Computed values

Within MACE-MPA-0 (machine-learned potential), a neutral O monovacancy (site 2 of 3) in MgSe2O5 (Pbcn) (pure-element reservoirs, 32-atom supercell) is found to have an E_f of 2.57 eV.
Li2CaNb2O7 (Cmcm) was studied in DFT (PBEsol), where its ΔE_f equals -2.79 eV/atom.
A neutral Cs monovacancy (12-fold site) in Cs3NbO8 (I-42m) (48 atoms per supercell) was studied in r2SCAN meta-GGA, where its total spin magnetic moment of the cell equals 1 μ_B and its highest spin moment of any atom equals 0.086 μ_B.
A film with its surfaces parallel to the (0001) planes of ScCd3 (~10 Å thick, outermost Cd replaced by Mg) was studied in HSEsol, where its computed E_gap equals 0.00 eV.
Within DFT (PBE), YScN2 (P4/mmm) is found to have an a-axis length of 3.349 Å, a c of 4.722 Å, a ρ of 5.076 g cm⁻³, an average nearest-neighbour interatomic distance of 2.361 Å and an average distance from Sc to its 6 nearest neighbors of 2.366 Å.
Within DFT-LDA, the (111) surface of YSn3 (Pm-3m) (13.3 Å film) is found to have a work function of 4.04 eV.
Within WC, a rock-salt TiN(110) slab (Fm-3m) (7.5 Å slab) is found to have a work function of 2.90 eV. In experiments on TiN (Fm-3m), the work function is 4.7 eV.
Pr2SnGe2 (P4/mbm) was studied in MACE-MPA-0 (machine-learned potential), where its ΔE_f equals -0.76 eV/atom.
Within PET-MAD-S 1.6 (machine-learned potential), the (001) surface of Y2Al3As2 (C2/m) (21.0 Å film) is found to have a surface formation energy of 0.75 J/m².
The (010) surface of TaW3Si8 (Cmmm) (7.9 Å film) was studied in DFT (PBE) (remark: doubtful: it includes the strain energy of another functional's geometry), where its surface formation energy equals 2.32 J/m².
Within DFT (PBE), a KAlMo2O8(10-10) slab (P-3m1) (9.7 Å slab) is found to have a surface formation energy of 1.90 J/m².
Al6As3PSb2 (C2) was studied in PBE0, where its computed E_gap equals 2.36 eV.